DFT results

r2SCAN on HSE06 geometries run on h-BN [P63/mmc], Be on B's site next to Be on B's site, at the measured lattice, charge -1, spin 1/2, about C2 symmetry, nucleus: B with 3 N at 1.41 to 1.47 Å, 2.86 Å from the atom with the most spin, mean of 2 alike finished: quadrupole coupling eQVzz/h of ¹¹B = 3.77 MHz, net spin on the atom (in its Voronoi cell) = 0.003 electrons